Calculated properties

Ag-In compound Ag2In, thin (001)-oriented layer, about 12 Å thick ({0001} on the underlying hexagonal axes), with Au for the outermost In
functional: HSE06 hybrid DFT
computed band gap: 0.00 eV

ordered Ba0.5Sr0.5Mg2Ti2O7 (Cm)
functional: mBJ
computed band gap: 1.98 eV

Y-Pd-Zn compound Y3Pd2Zn (P-3m1), (10-10) slab, 12.8 Å film
functional: DFT (PBEsol)
computed band gap: 0.00 eV

tin telluride (Sn2Te5) (C2/m), (010) slab, 6.4 Å film
functional: HSE06 hybrid DFT
computed band gap: 0.27 eV

zirconium selenide (Zr2Se) (P63/mmc)
functional: r2SCAN+SOC
computed band gap: 0.00 eV

lanthanum copper oxide (LaCuO3) (P21/c)
functional: HSE06 hybrid DFT
computed band gap: 2.75 eV

Co-Pt-Cu compound Co2Pt3Cu (P4/mmm)
functional: AM05
computed band gap: 0.00 eV

Al3N2As (Cmc21)
functional: DFT-LDA
computed band gap: 1.94 eV

(100) Ga3N2P surface (Imm2), 5.1 Å film
functional: r2SCAN meta-GGA
computed band gap: 1.43 eV

(11-20) C3Ca3Se surface (P-6m2), 8.1 Å film
functional: sX-LDA
computed band gap: 1.04 eV

As2S4Sr (P1)
functional: DD-r2SCANH
computed band gap: 2.47 eV

cesium calcium fluoride (Cs2CaF4) (I4/mmm), (001) slab, 22.1 Å film
functional: HSEsol
computed band gap: 6.91 eV